Computed values

1. Sn3InAu (space group Cc, No. 9), -0.5% (100) biaxial strain: DFT (PBE) (remark: doubtful) energy relative to the unstrained structure 0.282 meV per atom